Computed values

With rVV10, we obtain for IrOsS₄ [No. 10] (under an applied pressure of 0.5 GPa) a lattice constant a of 4.995 Å, a lattice constant b of 3.525 Å, a lattice constant c of 6.193 Å, a density of 7.776 g/cm³, a mean distance to the nearest neighbour of 2.398 Å and a shortest distance from Os to its first shell of neighbours of 2.392 Å.

With PBE, we obtain for NiAgAsCl [No. 160] a lattice constant a of 3.422 Å, a lattice constant c of 22.09 Å, a density of 6.157 g/cm³ and a mean distance to the nearest neighbour of 2.456 Å.

With PBE+D3(BJ), we obtain for SnMgO2 [P4mm] (at 3 GPa) a lattice constant a of 3.835 Å, a lattice constant c of 4.190 Å, a density of 4.716 g/cm³ and a mean distance to the nearest neighbour of 2.045 Å.

Calculations on trigonal trimagnesium diantimonide with r²SCAN yield a lattice constant a of 4.567 Å, a lattice constant c of 7.244 Å, a density of 4.016 g/cm³ and a mean distance to the nearest neighbour of 2.879 Å. In the lab, it shows a = 4.573, c = 7.229 Å (trigonal A-type La2O3 structure, 298 K) and a density of 4.088 g/cm³ (α).

With LDA, we obtain for Pb2AlTaO6 [P4/mmm] a lattice constant a of 3.919 Å, a lattice constant c of 7.750 Å, a density of 10.02 g/cm³ and a mean distance to the nearest neighbour of 2.065 Å.

With PBE, we obtain for InScY₂N₄ [No. 160] (+0.5% equibiaxial strain in (11-20)) a lattice constant a of 3.397 Å, a lattice constant c of 32.77 Å, a density of 6.011 g/cm³, a mean distance to the nearest neighbour of 2.362 Å, a shortest distance from Sc to its first shell of neighbours of 2.292 Å and a longest distance from Sc to its first shell of neighbours of 2.376 Å.

Calculations on Sn₄PbSe₅ [No. 139] (+1.6% equibiaxial strain in (001)) with PBEsol yield a lattice constant a of 4.294 Å, a lattice constant c of 29.82 Å, a density of 6.504 g/cm³, a mean distance to the nearest neighbour of 2.964 Å, a shortest distance from Sn to its first shell of neighbours of 2.942 Å and a longest distance from Sn to its first shell of neighbours of 3.036 Å.

With r²SCAN, we obtain for silver copper selenide [No. 63] a lattice constant a of 4.078 Å, a lattice constant b of 7.252 Å, a lattice constant c of 8.136 Å, a density of 6.912 g/cm³, a mean distance to the nearest neighbour of 2.440 Å and a shortest distance from Se to its first shell of neighbours of 2.380 Å. In the lab, AgCuSe (eucairite (orthorhombic)) shows a density of 7.887 g/cm³ (298 K, X-ray diffraction).